* rutile SnO2, substitutional Li on the Sn site, on 1 of 8 sublattice sites: HSE (remark: doubtful) computed widest DOS gap near the Fermi level EF 1.363 eV, net spin magnetic moment per cell 3 μB, maximum spin magnetic moment on a single atom 0.422 μB; vs lab value: undoped SnO2 (tetragonal, P42/mnm): band gap = 3.6 eV
* WMo11 intermetallic in Immm, neutral W on the Mo site (site 2 of 5), 24 atoms/cell: HSE DOS near EF (about ±0.4 eV) 0.441 states/eV per atom
* hexagonal Cr2N, substitutional As on the N site (site 1 of 2), x_As = 11.1%: HSE DOS near EF (about ±0.4 eV) 0.408 states/eV per atom
* cesium gold hydride Cs2AuH5 in I4mm, (100) surface plane, 9.3 Å thin film: TASK ionization potential 3.0 eV
* Pb3SnSe3Te in P4mm, (110) surface plane, 15.7 Å thin film: HSE (remark: doubtful: it includes the strain energy of another functional's geometry) surface energy 0.2 J/m^2
* In8As7Sb in I-42m, neutral Sb on the As site (site 2 of 3), 32-atom cell, μi = μi(pure element): HSE (remark: doubtful: it includes the strain energy of another functional's geometry) formation enthalpy 0.4 eV
* ScTe3 in Cmcm, sheet, 1 layer: r²SCAN+D3(BJ) work function 4.7 eV
* zirconium sulfide Zr2S3 in C2/m: BEEF-vdW (remark: doubtful: it includes the strain energy of another functional's geometry) formation energy per atom -1.7 eV/atom
* Au6Ag15Zn10Ni2 intermetallic in Cm, closely spaced dopants: GGA-PBEsol DOS near EF (about ±0.4 eV) 0.350 states/eV per atom
* NpAsSe in P4/nmm, neutral As vacancy, 24-atom cell: HSE (remark: doubtful) net spin magnetic moment per cell 30.6 μB
* cesium rubidium palladium selenide CsRbPdSe2 in C2/m: BEEF-vdW arithmetic mean of the Voigt and Reuss shear moduli 11.07 GPa, modulus of elasticity (Hill average) 28.78 GPa, highest phonon frequency at q = 0 for the cell used in the calculation 209.2 cm⁻¹, Voigt-Reuss-Hill Poisson ratio ν_VRH 0.299, polycrystalline longitudinal sound velocity 2.826 km s⁻¹, polycrystalline transverse sound velocity 1.512 km s⁻¹
* Cs2AuBi intermetallic in Cmcm: PET-OMAD-S (machine-learned potential) mean atomic volume 42 Å3/atom
* titanium selenide TiSe2 in C2/m, substitutional Nb on the Ti site, on 1 of 12 sublattice sites: optPBE-vdW (remark: doubtful: it includes the strain energy of another functional's geometry) substitution energy E_sub 1.0 eV
* potassium silver selenide KAgSe in P4/nmm, substitutional Cd on the Ag site, on 1 of 8 sublattice sites: SOGGA substitution energy E_sub 0.3 eV
* Fe3PtNi2 intermetallic, (110)-oriented film, thickness ≈ 7 Å, indices referred to the ordered cell: r²SCAN magnetic moment per atom 1.9 μB/atom
* PuTe2 in P4/nmm, neutral Pu vacancy, 24-atom cell, Te-rich: r²SCAN (remark: doubtful: the cell isn't fully relaxed) formation enthalpy 0.3 eV
* Ga3Al3PSb5 in Pmm2, substitutional As on the Sb site (site 4 of 5), on 1 of 10 sublattice sites: mBEEF (remark: doubtful: it includes the strain energy of another functional's geometry) substitution energy E_sub -0.5 eV
* ScZr8 intermetallic in P6/mmm, (10-10) surface plane, 22.3 Å thin film: LDA work function 3.7 eV
* CaMgAuAl in C2/m, (100) surface, 10.3 Å film: HSE (remark: doubtful) DOS near EF (about ±0.2 eV) 0.270 states/eV per atom
* ZrOTe in P4/nmm, freestanding sheet, 2-layer stack: HSE06+D3 computed direct band gap 1.613 eV, hole effective mass mh* harmonically averaged over directions 0.303 m_0
* ScCoRhSn intermetallic in Pmmm: WC computed bandgap 0.0 eV
* yttrium tantalum nitride YTa3N6 in P2_1/m: MACE-MPA-0 (machine-learned potential) formation energy per atom -1.2 eV/atom
* MgHgI2 in R-3m, (11-20) surface, 12.3 Å film: LDA computed direct band gap 1.526 eV
* CaZn intermetallic in Pm-3m, (110) surface plane, 10.2 Å thin film: r²SCAN work function 3.1 eV
* calcium silver copper nitride Ca4AgCuN2 in Amm2: GGA-PBEsol B0 56 GPa
* cadmium zinc mercury telluride Cd4ZnHgTe6 in P1: PET-OMAD-S (machine-learned potential) B0 41 GPa
* Sr3Ga3Al2 intermetallic in P2_1/m, neutral Ga on the Al site, 32-atom cell, μi = μi(pure element): HSE (remark: doubtful: it includes the strain energy of another functional's geometry) formation enthalpy -0.3 eV
* stibnite Sb2S3 in Pnma, substitutional W on the Sb site (5-fold site), on 1 of 16 sublattice sites: HSE (remark: doubtful) computed widest DOS gap near the Fermi level EF 0.774 eV; vs lab value: undoped Sb2S3 (Pnma): band gap = 1.62 eV
* Ti2WCo3Al2Ge in Pm: GGA-PBEsol mean atomic volume 13 Å3/atom
* CrZrTaC3 in Imm2, Cl substituting for C (site 3 of 3), 1 in 15: v2-sregTM DOS near EF (about ±0.4 eV) 0.305 states/eV per atom, near-EF spin polarization 9.23 %, net spin magnetic moment per cell 8.715 μB, maximum spin magnetic moment on a single atom 2.228 μB
* Sc3CoIn2 in P4/mmm, (110) surface, 9.0 Å film: HSE DOS near EF (about ±0.2 eV) 0.418 states/eV per atom, near-EF spin polarization -24.83 %, maximum spin magnetic moment on a single atom 1.795 μB
* La5InTe4 in I4/m, neutral In interstitial, 30-atom cell, from the pure elements: r²SCAN formation enthalpy 2.6 eV